Computed values

Q: What does DFT (r2SCAN) give for CrAl3 (I4/mmm)?
A: The volume is 14.7 Å³ per atom.

Q: What does r2SCAN+rVV10 give for antiperovskite Sr3SbN (Pm-3m)?
A: The volume is 27.5 Å³ per atom.

Q: What does r2SCAN+rVV10 give for Sr<sub>2</sub>Si<sub>5</sub>N<sub>8</sub> (Pmn2<sub>1</sub>)?
A: The volume is 12.1 Å³ per atom.

Task: estimate the r2SCAN+U result for HfV<sub>3</sub>O<sub>9</sub> (Cc).
Answer: volume 13.7 Å³ per atom